First-principles data

| formula | space group | case | functional | remark | result |
|---|---|---|---|---|---|
| the reaction Al(CH3CH(CH2)CH3)2* → Al(CH3CH(CH2)CH3)* + CH3CH(CH2)CH3* on Al-terminated NiAl(100) | - | - | r2SCAN+rVV10//rev-vdW-DF2 | this method puts whole depositions too far uphill | Δ_rE for separately adsorbed species -0.83 eV |
| MFM capacitor at 0 V (ferroelectric: tetragonal P4mm PbTiO3 (001), both electrodes: Pt (001)) | - | 17 cation planes thick, ending in TiO2, fcc Pt strained to fit the film, abrupt single-domain model, with Al in place of all the outermost cations at its top interface, polarized toward the top interface, reached by spontaneous reversal from the opposite polarity | HSE06 band edges on the r2SCAN+rVV10 line-up | this method missed its lab check; carriers spilled into the film in r2SCAN+rVV10, so barriers and fields reflect a pinned band edge, not the interface | n-type SBH (polarization away from the interface) 1.16 eV; electron barrier Φ_e at the interface with positive bound polarization charge 0.38 eV; hole SBH at the interface on the tail side of the polarization vector 1.73 eV; hole barrier Φ_h at the interface with positive bound polarization charge 2.51 eV |
| InP | F-43m | recoiling In atom, bonded to 4 P, 144-atom cell at 0 K, kicked along [-1 -0.72 0.65], 11° from pointing at a bonded neighbour, on a line that passes 0.5 Å from the P atom 2.5 Å ahead, one trajectory after a recoil of 17.2 eV | r2SCAN molecular dynamics | - | excess potential energy over the defect-free crystal at t = 7.21 fs 0.91 eV; excess potential energy over the defect-free crystal at t = 11.57 fs 2.58 eV; excess potential energy over the defect-free crystal at t = 16.29 fs 4.46 eV; excess potential energy over the defect-free crystal at t = 23.48 fs 4.30 eV; excess potential energy over the defect-free crystal at t = 33.38 fs 4.09 eV; excess potential energy over the defect-free crystal at t = 50.12 fs 7.30 eV |
| Rh | No. 225 | randomly distributed Ir_Rh substitutional defects, concentration of 25.0 per 100 host sites | GGA-PBEsol | - | DOS at E_F 1.1 states/(eV atom) |
| the reaction AlH3(N(CH3)3)* → AlH2(N(CH3)3)* + H* on Al-terminated RuAl(100) precovered with 1.9 dmbd per nm² | - | 1.61 nm² cell, dmbd: 2,3-dimethylbutadiene | harmonic transition-state theory on r2SCAN+rVV10//rev-vdW-DF2 | the same calculation in rev-vdW-DF2 missed its lab check on clean surfaces' barriers; may be too fast, as any rise to the separated fragments isn't counted | log10 of the forward rate constant in s⁻¹ at 200 °C 0.3; log10 of the forward rate constant in s⁻¹ at 300 °C 2.6; log10 of the forward rate constant in s⁻¹ at 400 °C 4.2; log10 of the unblocked reaction probability per gas-surface encounter at 300 °C (no blocking by the layer) 0.0 |
| W | No. 223 | vacancy-mediated gallium diffusion, substituting for W, as a complex with a vacant W site | r²SCAN | this method missed its lab check on differences between solutes | activation energy for diffusion including vacancy formation, thermal equilibrium vacancies 6.53 eV; activation energy of diffusion at a fixed vacancy concentration 2.76 eV |
| the reaction HI* → H* + I* on Al/Ir-terminated IrAl(110) precovered with 4.9 I per nm² | - | 1.02 nm² cell | RPBE//rev-vdW-DF2 | - | reverse barrier referenced to the products adsorbed separately 1.09 eV |
| bismuth at the coincidence-lattice interface of molybdenum (110) with the oxygen-terminated (0001) face of α-quartz SiO2 | - | on the highest-compression Mo site, 1 solute per 1.19 nm², 17:6 surface-cell ratio, 4.7° in-plane rotation, SiO2 under -0.9% and -4.3% strain | r²SCAN | not checked against measurements; an idealized interface, with no sites tried inside the SiO2; the partner has distorted | energy of the segregated solute minus that of the solute on a substitutional site in bulk Mo -0.88 eV |
| Si | - | germanium–selenium complex (Ge(Si)–Se(Si)), total spin moment of 1 μB in the +1 charge state and 0 μB in the 0 charge state | r²SCAN | such energies were too low in their lab check | vertical photoluminescence energy for electron capture at charge +1 0.17 eV; E_abs for electron photoemission to the conduction band from q = 0 (vertical) 0.20 eV; E_em for hole capture at q = 0 (vertical, if radiative) 0.58 eV; vertical photoionization energy for hole emission from charge state +1 0.61 eV |
| Hf(NH)Br(ad) → Hf(HBr)N(ad) on HfN(100) (Hf/N-terminated) | - | - | r2SCAN+rVV10//rev-vdW-DF2 | this method puts whole depositions too far uphill | Δ_rE for separately adsorbed species 3.62 eV |
| 0.5 ML O(3-fold hollow)/Mo(110)-(2×1) | - | In atom (in C2H6In; bonded to 2 C, and to 2 O of the surface) of the adsorbed product of the step InMe3 → InMe2* + Me*, surface coverage 0.89 nm⁻² | RPBE ΔSCF on r2SCAN+rVV10 geometries | its lab check passed, but had no case like this; its calibration, in a metal, may not carry over; the product may have lower forms | In 3d5/2 core-level binding energy relative to E_F (calibrated against one experimental peak) 445.14 eV |
| the aqueous oxidation of the Ge-Ge bond of GeH(GeH3)2-GeH3 (a cluster model of germanium) by H2O2 with NH3 | - | 3 further explicit waters, etchant at 1 mol/L, its parts already together, one-step oxidation | LC-ωPBE-D3(BJ)/SMD//B3LYP-D4 | this method missed its lab check | Gibbs energy change ΔG for forming the prereaction complex from the separated reactants at 25 °C 18.7 kJ mol⁻¹; relative Gibbs energy of the TS referenced to separated reactants (2 Ge-O bonds formed, Ge-Ge bond broken, O-O bond broken, 25 °C) 170.1 kJ mol⁻¹; product-complex free energy at 25 °C, referenced to the free reactants -317.8 kJ mol⁻¹ |
| luzonite Ga3AlAs4 | - | antimony replacing gallium, chemically ordered alloy | r2SCAN with HSE06 band edges | - | highest thermodynamically stable charge state 2 e; lowest stable charge state q 0.00 e |
| monoclinic ZrO2 | P21/c | Al on Zr's site next to La on Zr's site, charge -1, spin 1/2, about C1 symmetry, nucleus: Zr with 7 O at 2.03 to 2.36 Å, 2.15 Å from the atom with the most spin | r2SCAN on HSE06 geometries | this charge is never the stable one; the isotropic part is numerically unsure by about 3 MHz; the isotropic part lacks core polarization; in a test radical the isotropic part was over 25% off the all-electron value | isotropic component of the ⁹¹Zr hyperfine tensor 12.2 MHz |
| interstitial O near the Si4O5N2/Si(001) interface | - | 1.4 Å into the Si from interface 1, bonded to 2 Si at charge 0, Fermi level at the VBM of Si, against O2 molecules | r²SCAN | one site in one model; the defect moves or rebonds away from this site; not checked against measurements | ΔE_f, charge state 0 -4.20 eV |
| sapphire (Al2O3) | - | mercury replacing aluminum, charge +2, spin 1/2, about C1 symmetry, nucleus: O with 3 Al at 1.84 to 1.96 Å and 1 Hg at 2.10 Å, 4.22 Å from the atom with the most spin | r2SCAN on HSE06 geometries | - | ¹⁷O C_Q -5.47 MHz; net spin within the atom's Voronoi cell 0.241 electrons |